PBEsol gives the (100) surface of Mg2SnSiN4 (I-4) (7.1 Å film) a mean distance to the nearest neighbour of 1.855 Å, a distance between the film's outermost nuclei of 6.356 Å and a shortest distance between two atoms of 1.710 Å.
PBE gives ordered Hf0.5Zr0.5C(110) (P4/mmm) (7.0 Å film) a mean distance to the nearest neighbour of 2.283 Å, a distance between the film's outermost nuclei of 4.642 Å and a shortest distance between two atoms of 2.236 Å.
LDA gives the (110) facet of NbP (niobium phosphide) (I41md) (8.2 Å film) a mean distance to the nearest neighbour of 2.448 Å, a distance between the film's outermost nuclei of 7.099 Å and a shortest distance between two atoms of 2.369 Å.
PBEsol predicts that the (010) facet of thenardite (sodium sulfate) (9.8 Å film) has a mean distance to the nearest neighbour of 1.729 Å, a distance between the film's outermost nuclei of 9.197 Å and a shortest distance between two atoms of 1.475 Å.
PBEsol predicts that AlGa2PAs2(11-20) (P3m1) (5.9 Å film) has a mean distance to the nearest neighbour of 2.392 Å, a distance between the film's outermost nuclei of 4.521 Å and a shortest distance between two atoms of 2.320 Å.
PBEsol gives D022 titanium trialuminide(100) (3.8 Å film) a mean distance to the nearest neighbour of 2.691 Å, a distance between the film's outermost nuclei of 2.071 Å and a shortest distance between two atoms of 2.675 Å.
PBEsol gives a (001) slab of Hf3C2N (about 14 Å thick, with B for the outermost C) a mean distance to the nearest neighbour of 2.248 Å, a height between the outermost atoms of 11.55 Å and a distance from a replaced site to the nearest atom of the rest of the film of 2.289 Å.
PBEsol predicts that the (100) surface of InAl2PAs2 (I-4m2) (6.1 Å film) has a mean distance to the nearest neighbour of 2.444 Å, a distance between the film's outermost nuclei of 4.728 Å and a shortest distance between two atoms of 2.364 Å.
PBE gives Ti3CN2(10-10) (P-3m1) (7.9 Å film) a mean distance to the nearest neighbour of 1.986 Å, a distance between the film's outermost nuclei of 6.606 Å and a shortest distance between two atoms of 1.895 Å.
PBE+D3(BJ) gives an atomically thin sheet of NiPtO4 (C2/m) (1 layer) a mean distance to the nearest neighbour of 1.928 Å, a height between the outermost atoms of 1.942 Å, a lattice constant a of 2.990 Å and a lattice constant b of 5.162 Å.
PBEsol predicts that zinc-blende tantalum carbide(110) (6.8 Å film) has a mean distance to the nearest neighbour of 2.023 Å, a distance between the film's outermost nuclei of 5.168 Å and a shortest distance between two atoms of 2.005 Å.
PBEsol predicts that the (100) surface of CrMn2Se3 (Immm) (7.4 Å film) has a mean distance to the nearest neighbour of 2.532 Å, a distance between the film's outermost nuclei of 5.757 Å and a shortest distance between two atoms of 2.520 Å.
PBEsol predicts that orthorhombic platinum silicide(001) (Pnma) (11.8 Å film) has a mean distance to the nearest neighbour of 2.410 Å, a distance between the film's outermost nuclei of 10.83 Å and a shortest distance between two atoms of 2.374 Å.
PBE predicts that ordered W0.5Mo0.5N(11-20) (P63/mmc) (5.7 Å film) has a mean distance to the nearest neighbour of 2.081 Å, a distance between the film's outermost nuclei of 4.106 Å and a shortest distance between two atoms of 2.057 Å.
PBEsol gives PdPtFe2(110) (Pmmm) (4.3 Å film) a mean distance to the nearest neighbour of 2.504 Å, a distance between the film's outermost nuclei of 2.281 Å and a shortest distance between two atoms of 2.459 Å.
r²SCAN+rVV10 gives an atomically thin sheet of BN (boron nitride) (P-6m2) (3 layers) a mean distance to the nearest neighbour of 1.444 Å, a height between the outermost atoms of 6.549 Å and a mean spacing of the layers of 3.274 Å.
PBEsol gives the (110) surface of theta-Al2O3 (C2/m) (5.7 Å film) a mean distance to the nearest neighbour of 1.790 Å, a distance between the film's outermost nuclei of 5.150 Å and a shortest distance between two atoms of 1.711 Å.
PBEsol gives a (110) slab of FeCo (about 10 Å thick, with Al for the outermost Fe) a mean distance to the nearest neighbour of 2.374 Å, a height between the outermost atoms of 8.133 Å and a distance from a replaced site to the nearest atom of the rest of the film of 2.437 Å.
PBEsol predicts that B20 nickel monosilicide(001) (4.5 Å film) has a mean distance to the nearest neighbour of 2.272 Å, a distance between the film's outermost nuclei of 2.826 Å and a shortest distance between two atoms of 2.254 Å.
LDA predicts that the (001) facet of CaMoO4 (calcium molybdate) (I41/a) (8.3 Å film) has a mean distance to the nearest neighbour of 1.858 Å, a distance between the film's outermost nuclei of 7.315 Å and a shortest distance between two atoms of 1.742 Å.
PBEsol gives AlGaInAs3(11-20) (P3m1) (4.1 Å film) a mean distance to the nearest neighbour of 2.443 Å, a distance between the film's outermost nuclei of 2.852 Å and a shortest distance between two atoms of 2.404 Å.
PBE gives ordered InAs0.5Sb0.5(11-20) (R-3m) (4.1 Å film) a mean distance to the nearest neighbour of 2.720 Å, a distance between the film's outermost nuclei of 2.815 Å and a shortest distance between two atoms of 2.673 Å.
PBEsol gives a (110) slab of LiCl (lithium chloride) (about 7 Å thick, with Na for the outermost Li) a mean distance to the nearest neighbour of 2.543 Å, a height between the outermost atoms of 5.762 Å and a distance from a replaced site to the nearest atom of the rest of the film of 2.537 Å.
PBEsol gives β-cobalt(001) (5.2 Å film) a mean distance to the nearest neighbour of 2.422 Å, a distance between the film's outermost nuclei of 3.389 Å and a shortest distance between two atoms of 2.422 Å.